Computed values

Crystal	System	Method	Remark	O 1s binding energy shift without final-state effects, relative to the O average in the defect-free film [eV]	O 1s BE shift (initial state only, same atom, defective minus pristine) [eV]
amorphous In-Ga mixed oxide with a molar In-to-Ga ratio of 1:5	O atom (bonded to 3 Ga; 2.68 Å from the defect) (the lower in shift of 2 such) at an O vacancy holding two H (charge 0; as two H on metals; the missing O was bonded to 3 Ga; nearest metals Ga at 1.9 Å, Ga at 2.0 Å, Ga at 2.1 Å, Ga at 3.7 Å and Ga at 3.9 Å)	r²SCAN	not checked against measurements; a learned potential made the glass; with the core hole its sign may differ	-0.04	0.09
a-In–Ga–Zn–O with cation ratio In:Ga:Zn = 1:3:6	O atom (bonded to 1 In and 3 Zn; 3.49 Å from the defect) at an O vacancy (charge +2; the missing O was bonded to 4 Zn; nearest metals Zn at 2.1 Å, Zn at 2.6 Å, Zn at 2.8 Å, Zn at 2.9 Å and Ga at 3.5 Å)	r²SCAN	not checked against measurements; a learned potential made the glass; without the cell's charged background, about 0.2 eV higher per unit of positive charge; with the core hole its sign may differ	0.50	0.27
amorphous Ga-Zn mixed oxide with a molar Ga-to-Zn ratio of 1:1	O atom (bonded to 1 Ga and 2 Zn; 2.84 Å from the defect) at an O vacancy (charge 0; the missing O was bonded to 1 Ga and 3 Zn; nearest metals Zn at 1.6 Å, Ga at 1.6 Å, Zn at 1.8 Å, Ga at 3.0 Å and Zn at 3.0 Å)	r²SCAN	not checked against measurements; a learned potential made the glass; with the core hole its sign may differ	-0.48	0.01
a-In–Ga–Zn–O with cation ratio In:Ga:Zn = 10:1:1	O atom (bonded to 3 In and 1 Zn; 3.15 Å from the defect) at interstitial H (charge +1; as a hydroxyl; nearest metals In at 2.7 Å, In at 2.7 Å, In at 2.9 Å, Zn at 3.1 Å and In at 3.1 Å)	r²SCAN	not checked against measurements; a learned potential made the glass; without the cell's charged background, about 0.2 eV higher per unit of positive charge; with the core hole its sign may differ	-0.12	-0.01